| compound | case | method | remark | Co 3d share of the extra electron's orbital in the relaxed anion [%] | Co 4s share of the extra electron's orbital in the relaxed anion [%] | root-mean-square radius of the extra electron's orbital in the relaxed anion [Å] |
|---|---|---|---|---|---|---|
| gaseous CoI(CO)2 | name: dicarbonyliodocobalt | ωB97M-V//ωB97X-D3(BJ) | spin-contaminated | 89 | 9 | 0.9 |
| gaseous CoFCl | name: chlorofluorocobalt | ωB97M-V//ωB97X-D3(BJ) | - | 60 | 37 | 1.3 |